Zr$_3$Mo$_2$CrN$_6$ in P3m1, trigonal | DFT-PBE (remark: not the ground state) | magnetic moment: 0.18 Bohr magnetons per atom
NbCo in Pm-3m | PW91 | magnetic moment: 0.83 Bohr magnetons per atom
MnFePtNi$_9$ in Amm2, orthorhombic | DFT-PBEsol | magnetic moment: 0.97 Bohr magnetons per atom
A15 vanadium-gallium, +1% (001) biaxial strain | DFT-PBE (remark: doubtful) | magnetic moment: 0.00 Bohr magnetons per atom
CdI2-type vanadium ditelluride | PBE+D3(BJ) | magnetic moment: 0.25 Bohr magnetons per atom
Fe3Co2 in I4/mmm, +2.25% biaxial strain in the (001) plane | DFT-PBE (remark: doubtful) | magnetic moment: 1.42 Bohr magnetons per atom
SrCeAlO$_4$ in I4mm, tetragonal | DFT-PBEsol | magnetic moment: 0.14 Bohr magnetons per atom
SrCoMn$_3$O$_8$ in R-3m, rhombohedral | PBE+U | magnetic moment: 0.92 Bohr magnetons per atom